Computed values

With HSE06, we obtain for kesterite-type Cu₂MnSnSe₄ a theoretical smallest valence-to-conduction band separation at the same k-point of 0.95 eV. When it is measured, the band gap is 0.88 eV (kesterite, direct).
With HSE06, we obtain for orthorhombic osmium silicide OsSi₂ (space group Cmce, no. 64) a theoretical smallest valence-to-conduction band separation at the same k-point of 1.56 eV.
With r2SCAN, we obtain for monoclinic TlUO₃Cl (space group P2₁/m, no. 11) a theoretical smallest valence-to-conduction band separation at the same k-point of 1.96 eV.
Calculations on monoclinic potassium tungsten nitride K₃WN₃ (space group C2/m, no. 12) with HSE06 yield a theoretical smallest valence-to-conduction band separation at the same k-point of 2.24 eV.
Calculations on tetragonal ErBi₂O₄Br (space group P4/mmm, no. 123) with PBE (remark: 4f levels left out) yield a theoretical smallest valence-to-conduction band separation at the same k-point of 1.76 eV.
Calculations on tetragonal rubidium lanthanum tungsten oxide RbLaW₂O₈ (space group P4/nnc, no. 126) with HSE06 yield a theoretical smallest valence-to-conduction band separation at the same k-point of 6.16 eV, a calculated density of 5.92 g/cm3 and a formation energy with respect to competing phases of -25 meV per atom.
Calculations on orthorhombic Sc₂O₂(SO₄) (space group I222, no. 23) with PBE0 yield a theoretical smallest valence-to-conduction band separation at the same k-point of 6.82 eV, a calculated density of 3.53 g/cm3 and a formation energy with respect to competing phases of 86 meV per atom.
Calculations on rhombohedral SrLaAsTe (space group R3m, no. 160) with HSE06 yield a theoretical smallest valence-to-conduction band separation at the same k-point of 1.81 eV.
Calculations on CsAsS2 (space group P21/c) with HSE06 yield a theoretical smallest valence-to-conduction band separation at the same k-point of 2.80 eV.
With HSE06, we obtain for cubic sodium iodide NaI (space group F4̄3m, no. 216) a theoretical smallest valence-to-conduction band separation at the same k-point of 4.77 eV and a calculated density of 2.74 g/cm3. As measured, NaI (Fm-3m) has a band gap of 5.89 eV and a density of 3.67 g/cm³.
With r2SCAN+U, we obtain for tetragonal rubidium iron fluoride RbFeF₄ (space group I4̄2m, no. 121) a theoretical smallest valence-to-conduction band separation at the same k-point of 5.13 eV.
With HSE06, we obtain for MnFe2O4 (space group R3m) a theoretical smallest valence-to-conduction band separation at the same k-point of 2.16 eV, a calculated density of 4.99 g/cm3 and a formation energy with respect to competing phases of 32 meV per atom. Experiment gives MnFe2O4 (jacobsite, Fd-3m) a density of 4.99 g/cm³ (X-ray density).
Calculations on cubic Sr₂CaTeO₆ (space group Fm3̄m, no. 225) with r2SCAN yield a theoretical smallest valence-to-conduction band separation at the same k-point of 4.32 eV.
Calculations on scheelite-type LuAsO₄ with HSE06 yield a theoretical smallest valence-to-conduction band separation at the same k-point of 5.92 eV.
Calculations on sulvanite-type Cu₃NbTe₄ with HSE06 yield a theoretical smallest valence-to-conduction band separation at the same k-point of 1.12 eV, a calculated density of 5.99 g/cm3 and a formation energy with respect to competing phases of 234 meV per atom.
Calculations on CaCu2S2 (space group P-3m1) with HSEsol yield a theoretical smallest valence-to-conduction band separation at the same k-point of 2.43 eV, a calculated density of 4.57 g/cm3 and a formation energy with respect to competing phases of -30 meV per atom.